Zn4Ta2O9 (P-3c1)
functional: HSE
energy of formation: -2.2 eV/atom